How well do first-principles methods describe NdCo3Ga2 (P6/mmm)?

Lattice constant c
- calculated, DFT (PBE): 3.843 Å
- experiment: 4.105 Å (HoNi2.6Ga2.4 type)

Lattice constant a
- calculated, DFT (PBE): 9.116 Å
- experiment: 8.862 Å (HoNi2.6Ga2.4 type)